| Compound | Space group | System | Method | Remark | Result |
|---|---|---|---|---|---|
| diamond (C) | - | +2% biaxial strain parallel to (001), zero out-of-plane strain | AIREBO (force field) | - | lowest optical phonon at the zone centre (negative if imaginary) 1515 cm⁻¹ |
| RhSr4SbO8 | C2/m | +2.25% [010] uniaxial strain | PBEsol | - | lattice constant a 13.04 Å; lattice constant b 4.092 Å; lattice constant c 7.869 Å; density 5.838 g/cm³; mean distance to the nearest neighbour 2.123 Å; shortest distance from Sb to its first shell of neighbours 1.970 Å |
| Pb3SnGe4 | Pmm2 | - | MACE-MPA-0 (machine-learned potential) | - | lowest optical phonon at the zone centre (negative if imaginary) 28.05 cm⁻¹ |
| VHfO4 | P-4m2 | - | PBE | - | volume 10.4 Å³/atom |
| YScIn2N4 | P4/mmm | - | PET-OMAD-S (machine-learned potential) | without LO-TO splitting | top optical phonon 572 cm-1 |
| CuIn3 | P4/mmm | - | PBE | doubtful | density of states within about 0.2 eV of the Fermi level 0.384 states/eV per atom |
| CoAgAl2 | P3m1 | - | MACE-MPA-0 (machine-learned potential) | - | bulk modulus 109 GPa |
| MoTi3Si8 | C222 | (001) in-plane biaxial strain of -1% | PBEsol | - | calculated band gap 0.00 eV |
| Pb4P2S5Te2 | R-3m | - | rev-vdW-DF2 | - | volume 25.2 Å³/atom |
| VGe3 | Pm-3n | +1.5% axial strain along [111] at fixed cross-section | PBE | doubtful | spin polarisation near the Fermi level -32.59 % |
| CrCsP2Se7 | C2 | +1% [100] uniaxial strain | HSEsol | - | net moment 0.27 μB/atom |
| GeSi3 | Pmn2_1 | - | PBE | - | hole mass (harmonic mean over directions) 0.189 m_e |